Q: What does PBEsol give for the band of the Si-H stretch of SiH2 bonded to two Si (2 modes per cell) at the reacting site after the step Si2H6(g) → Si2H5* + H* (at two bonded surface atoms (bare Si and bare Si)) on otherwise hydrogen-terminated Si(110) surface (A_cell = 1.3 nm²) (remark: not checked against measurements; the product may have lower forms; rough, from few k-points)?
A: The infrared intensity (per cell, summed over both in-plane directions) is 140 km/mol.

Q: What does PBEsol give for the band of the umbrella of CH3 bonded to C (one mode per cell) at the reacting site after the step O-H* + Si(nPr)(OMe)3 → O-Si(nPr)(OMe)2* + MeOH on a-SiO2 surface at a coverage of 4.1 OH/nm² (A_cell = 1.5 nm²) (remark: not checked against measurements; one small patch, and a learned potential made the glass; the product may have lower forms; rough, from few k-points)?
A: The infrared intensity (per cell, summed over both in-plane directions) is 1.9 km/mol.